DFT results

Calculations on an O atom (bonded to 1 In, 2 Ga and 1 Zn; 3.57 Å from the defect) at an O vacancy holding one H (charge -1; as H on metal; the missing O was bonded to 2 In and 2 Ga; nearest metals Ga at 2.0 Å, In at 2.1 Å, In at 2.2 Å, Ga at 2.2 Å and In at 3.5 Å) in amorphous In-Ga-Zn oxide (In:Ga:Zn = 3:2:1) with HSE06 on r2SCAN geometries (remark: such values missed their lab check; a learned potential made the glass; metals trap two of the electrons, and in HSE06 such forms are almost never as stable as charge +1) yield a ¹⁷O C_Q of 4.70 MHz.

Calculations on an O atom (bonded to 2 In and 1 Ga; 3.06 Å from the defect) at interstitial H (charge -1; as a hydroxyl; nearest metals Ga at 2.5 Å, In at 2.7 Å, Ga at 3.2 Å, In at 3.2 Å and Ga at 3.5 Å) in amorphous indium gallium zinc oxide with an atomic ratio of In:Ga:Zn = 2:2:1 with LAK on r2SCAN geometries (remark: such values missed their lab check; a learned potential made the glass; it may ionize in a larger cell; metals trap two of the electrons, and in HSE06 such forms are almost never as stable as charge +1; includes a lasting rearrangement of the glass) yield a ¹⁷O C_Q of 4.70 MHz.

With LAK on r2SCAN geometries, we obtain for an O atom (bonded to 3 In and 1 Ga; 3.25 Å from the defect) at interstitial H (charge -1; as a hydroxyl; nearest metals Ga at 2.4 Å, Zn at 2.5 Å, Ga at 2.8 Å, Ga at 2.9 Å and In at 3.0 Å) in amorphous indium gallium zinc oxide with an atomic ratio of In:Ga:Zn = 4:2:3 (remark: such values missed their lab check; a learned potential made the glass; it may ionize in a larger cell; metals trap two of the electrons, and in HSE06 such forms are almost never as stable as charge +1; includes a lasting rearrangement of the glass) a ¹⁷O C_Q of -2.46 MHz.

With HSE06 on r2SCAN geometries, we obtain for an O atom (bonded to 2 In and 1 Ga; 3.53 Å from the defect) at interstitial H (charge +1; as a hydroxyl; nearest metals Zn at 2.4 Å, Ga at 2.4 Å, In at 2.7 Å, Zn at 3.1 Å and In at 3.1 Å) in amorphous indium gallium zinc oxide with an atomic ratio of In:Ga:Zn = 1:3:2 (remark: such values missed their lab check; a learned potential made the glass) a ¹⁷O C_Q of 5.49 MHz.